CoPtGe2 (P21/m, No. 11), neutral antisite Co on the Pt sublattice (Co_Pt), 32-atom supercell, referenced to the pure elements; DFT-LDA (remark: doubtful: it includes the strain energy of another functional's geometry); defect formation enthalpy ΔH_f 0.85 eV